Task: estimate the HSE06 on r2SCAN+rVV10 geometries result for layered hexagonal (held flat) GaN with Hf on 12.5% of the cation sites and compensating vacancies on 4.17% of the cation sites (stress-free, one quasi-random Ga40Hf6N48 cell) (remark: not checked against measurements).
Answer: ΔE vs. wurtzite (B4) 306.7 meV per formula unit

Task: estimate the PBEsol result for GaN, layered hexagonal, buckling suppressed by constraint, cation-site dopants Ca (4.17%) and Ti (4.17%) (fully relaxed, single Ga44Ca2Ti2N48 SQS) (remark: not checked against measurements).
Answer: ΔE vs. wurtzite (B4) 398.3 meV per formula unit

Task: estimate the LDA result for zb-GaN:Yb with Yb on 8.33% of cation sites (fully relaxed, single Ga44Yb4N48 SQS) (remark: not checked against measurements).
Answer: ΔE vs. wurtzite (B4) 20.7 meV per formula unit

Q: What does PBEsol give for AlN, layered hexagonal, buckling suppressed by constraint, cation-site dopants Zn (4.17%) and Hf (4.17%) (fully relaxed, single Al44Zn2Hf2N48 SQS) (remark: not checked against measurements)?
A: The ΔE vs. wurtzite (B4) is 170.5 meV per formula unit.

Task: estimate the HSE06 on r2SCAN+rVV10 geometries result for rs-AlN with 8.33 cation% Zn and 4.17 cation% V (fully relaxed, single Al42Zn4V2N48 SQS) (remark: the same calculation in r2SCAN+rVV10 missed its lab check).
Answer: ΔE vs. wurtzite (B4) 350.8 meV per formula unit

Task: estimate the PBEsol result for zb-GaN:Er with Er on 8.33% of cation sites (fully relaxed, single Ga44Er4N48 SQS) (remark: not checked against measurements).
Answer: ΔE vs. wurtzite (B4) 21.7 meV per formula unit

Task: estimate the r2SCAN+rVV10 result for rock salt Al0.67Sc0.33N with Lu on 12.5% of the cation sites (stress-free, one quasi-random Al26Sc16Lu6N48 cell) (remark: this method missed its lab check).
Answer: ΔE vs. wurtzite (B4) 94.9 meV per formula unit

Task: estimate the PBEsol result for zinc blende GaN with Er on 25% of the cation sites (stress-free, one quasi-random Ga36Er12N48 cell) (remark: not checked against measurements).
Answer: ΔE vs. wurtzite (B4) 65.6 meV per formula unit

Q: What does r2SCAN+rVV10 give for rocksalt-structured Al0.75Sc0.25N with substitutional Lu at a cation fraction of 8.33% (fully relaxed, single Al32Sc12Lu4N48 SQS) (remark: this method missed its lab check)?
A: The ΔE vs. wurtzite (B4) is 154.8 meV per formula unit.

Task: estimate the PBEsol result for Ca/Hf co-doped zinc-blende GaN (16.7% Ca and 16.7% Hf, as fractions of cation sites) (fully relaxed, single Ga32Ca8Hf8N48 SQS) (remark: not checked against measurements).
Answer: ΔE vs. wurtzite (B4) 43.1 meV per formula unit

Q: What does LDA give for rock salt GaN with Zn on 25% of the cation sites and Zr on 25% of the cation sites (stress-free, one quasi-random Ga24Zn12Zr12N48 cell) (remark: the same calculation in r2SCAN+rVV10 missed its lab check)?
A: The ΔE vs. wurtzite (B4) is 352.9 meV per formula unit.

Task: estimate the LDA result for Al0.83Sc0.17N, layered hexagonal, buckling suppressed by constraint, In dopant on 12.5% of cation sites (fully relaxed, single Al34Sc8In6N48 SQS) (remark: not checked against measurements).
Answer: ΔE vs. wurtzite (B4) 155.8 meV per formula unit

Task: estimate the r2SCAN result for rocksalt-structured AlN with substitutional Sc at a cation fraction of 20.8% (fully relaxed, single Al38Sc10N48 SQS) (remark: the same calculation in r2SCAN+rVV10 missed its lab check).
Answer: ΔE vs. wurtzite (B4) 224.7 meV per formula unit

Q: What does LDA give for zb-Al0.75Sc0.25N:Gd with Gd on 8.33% of cation sites (fully relaxed, single Al32Sc12Gd4N48 SQS) (remark: not checked against measurements)?
A: The ΔE vs. wurtzite (B4) is 111.4 meV per formula unit.

Task: estimate the PBEsol result for zb-AlN:Yb with Yb on 16.7% of cation sites (fully relaxed, single Al40Yb8N48 SQS) (remark: not checked against measurements).
Answer: ΔE vs. wurtzite (B4) 73.5 meV per formula unit

Task: estimate the r2SCAN result for zb-AlN:La with La on 16.7% of cation sites (fully relaxed, single Al40La8N48 SQS) (remark: not checked against measurements).
Answer: ΔE vs. wurtzite (B4) -53.0 meV per formula unit

Q: What does PBEsol give for co-substituted layered hexagonal AlN (no buckling allowed) with Ca at a cation fraction of 4.17% and O at an anion fraction of 4.17% (fully relaxed, single Al46Ca2N46O2 SQS) (remark: not checked against measurements)?
A: The ΔE vs. wurtzite (B4) is 176.8 meV per formula unit.

Q: What does HSE06 on r2SCAN+rVV10 geometries give for (Mg, O)-codoped rock-salt Al0.67Sc0.33N with 2.08% of the cations replaced by Mg and 2.08% of the anions by O (fully relaxed, single Al31Sc16MgN47O SQS) (remark: the same calculation in r2SCAN+rVV10 missed its lab check)?
A: The ΔE vs. wurtzite (B4) is 103.1 meV per formula unit.

Q: What does PBEsol give for layered hexagonal (held flat) GaN with Lu on 4.17% of the cation sites (stress-free, one quasi-random Ga46Lu2N48 cell) (remark: not checked against measurements)?
A: The ΔE vs. wurtzite (B4) is 432.1 meV per formula unit.

Task: estimate the HSE06 on r2SCAN+rVV10 geometries result for zb-GaN:Y with Y on 16.7% of cation sites (fully relaxed, single Ga40Y8N48 SQS) (remark: not checked against measurements).
Answer: ΔE vs. wurtzite (B4) 53.1 meV per formula unit

Q: What does PBEsol give for zb-ZnO:Ca with Ca on 33.3% of cation sites (fully relaxed, single Zn32Ca16O48 SQS) (remark: not checked against measurements)?
A: The ΔE vs. wurtzite (B4) is 37.8 meV per formula unit.

Q: What does HSE06 on r2SCAN+rVV10 geometries give for ZnO, layered hexagonal, buckling suppressed by constraint, Sr dopant on 25% of cation sites (fully relaxed, single Zn36Sr12O48 SQS) (remark: not checked against measurements)?
A: The ΔE vs. wurtzite (B4) is 150.1 meV per formula unit.

Q: What does HSE06 on r2SCAN+rVV10 geometries give for co-substituted layered hexagonal GaN (no buckling allowed) with Mg at a cation fraction of 2.08% and O at an anion fraction of 2.08% (fully relaxed, single Ga47MgN47O SQS) (remark: not checked against measurements)?
A: The ΔE vs. wurtzite (B4) is 468.5 meV per formula unit.

Task: estimate the PBEsol result for Mg/Nb co-doped zinc-blende GaN (16.7% Mg and 8.33% Nb, as fractions of cation sites) (fully relaxed, single Ga36Mg8Nb4N48 SQS) (remark: not checked against measurements).
Answer: ΔE vs. wurtzite (B4) 73.8 meV per formula unit

Q: What does r2SCAN give for Zn0.67Mg0.33O constrained to the flat-layered hexagonal structure and containing 4.17% Na on a cation basis plus compensating V_O on 2.08% of the O sublattice (fully relaxed, single Zn30Mg16Na2O47 SQS) (remark: not checked against measurements)?
A: The ΔE vs. wurtzite (B4) is 36.4 meV per formula unit.

Q: What does r2SCAN+rVV10 give for rs-GaN with 8.33 cation% Mg and 8.33 cation% Si (fully relaxed, single Ga40Mg4Si4N48 SQS) (remark: this method missed its lab check)?
A: The ΔE vs. wurtzite (B4) is 764.0 meV per formula unit.

Task: estimate the r2SCAN result for rocksalt-structured Ga0.75Sc0.25N with substitutional In at a cation fraction of 12.5% (fully relaxed, single Ga30Sc12In6N48 SQS) (remark: the same calculation in r2SCAN+rVV10 missed its lab check).
Answer: ΔE vs. wurtzite (B4) 494.4 meV per formula unit

Task: estimate the r2SCAN result for layered hexagonal (held flat) GaN with Sc on 33.3% of the cation sites, with the dopants filling adjacent basal planes in turn (stress-free, Ga32Sc16N48 cell) (remark: not checked against measurements).
Answer: ΔE vs. wurtzite (B4) 238.9 meV per formula unit

Task: estimate the LDA result for zb-GaN:Sc with Sc on 33.3% of cation sites (fully relaxed, single Ga32Sc16N48 SQS) (remark: not checked against measurements).
Answer: ΔE vs. wurtzite (B4) 53.4 meV per formula unit

Task: estimate the r2SCAN result for Zn/Ti co-doped zinc-blende AlN (4.17% Zn and 4.17% Ti, as fractions of cation sites) (fully relaxed, single Al44Zn2Ti2N48 SQS) (remark: not checked against measurements).
Answer: ΔE vs. wurtzite (B4) 55.9 meV per formula unit

Task: estimate the r2SCAN+rVV10 result for scandium-doped bulk AlN in the graphite-like hexagonal phase (sheets held planar, 25% doping on a cation basis, dopants filling neighboring sheets one by one) (fully relaxed Al36Sc12N48 supercell) (remark: not checked against measurements).
Answer: ΔE vs. wurtzite (B4) 130.0 meV per formula unit

Q: What does r2SCAN give for layered hexagonal phase of Al0.75Sc0.25N with germanium on 12.5% of the cation sites and a compensating cation-vacancy concentration of 4.17% of those sites, constrained to stay flat (fully relaxed, single Al28Sc12Ge6N48 SQS) (remark: not checked against measurements)?
A: The ΔE vs. wurtzite (B4) is 163.3 meV per formula unit.